DFT results

[r²SCAN+rVV10] NaCa2BiCl8 [P2/m]: distance to the next valence band = 0.17 eV
[r²SCAN+rVV10] W3MoS8 [P-6m2]: distance to the next valence band = 0.08 eV